Calculated properties

Task: estimate the ωB97M-V on a saddle from the learned potential OrbMol-v2 result for the gas-phase oxidative addition NbHCp2 + CH3OH → NbH2(CH3O)Cp2 (remark: not checked against measurements; DFT didn't confirm this saddle).
Answer: triplet-path TS energy relative to the isolated reactants (electronic, no ZPE) 222.4 kJ/mol

Q: What does HISS give for silver substituting for magnesium (Ag_{Mg}) in magnesium oxide (spin-polarized, total moment 2 μB at charge state +1 and 1 μB at charge state 0) (remark: such values missed their lab check)?
A: The vertical emission energy for radiative capture of an electron by the defect in charge state +1 is 4.50 eV, the vertical electron photoionization energy of the defect in charge state 0 is 6.97 eV, the photon energy of vertical emission on hole capture at charge 0, if radiative is 0.84 eV and the vertical absorption energy for exciting a valence band electron to the defect at charge +1 is 3.31 eV.

Q: What does r2SCAN+rVV10 give for trisilylamine adsorbed on hydroxylated bixbyite In2O3(111), with 3.4 bridging OH per nm² (0.56 intact molecules per nm²) (remark: at best metastable, as a reacted form is lower in r2SCAN+rVV10; a bond of the surface opens)?
A: The shortest adsorbate–surface N–In distance is 2.36 Å, the shortest adsorbate–surface H–In distance is 1.94 Å, the shortest adsorbate–surface Si–O distance is 1.72 Å, the largest change in Si–H bond distance upon adsorption is 0.191 Å and the largest change in Si–N bond distance upon adsorption is 0.096 Å.

Task: estimate the r2SCAN with half a core hole result for an O atom (neighbours Ga at 1.84 Å (which has 4 O), Zn at 1.92 Å (4 O), Zn at 2.01 Å (4 O)) in amorphous Ga-Zn oxide (Ga:Zn = 1:1) (defect-free, quenched sample 6, 1 eV broadening, energy scale calibrated to ZnO's measured peak) (remark: not checked against measurements; a learned potential made the glass).
Answer: maximum cross-section σ_max of the 1st of 2 O K-edge absorption peaks 0.80 Mb and σ_abs at O K-edge peak 2 of 2 1.34 Mb